[r²SCAN] TiMo7 (Im-3m): compression modulus = 254 GPa
[r2SCAN+U] Li4Fe3AlO8 (P-4m2): compression modulus = 145 GPa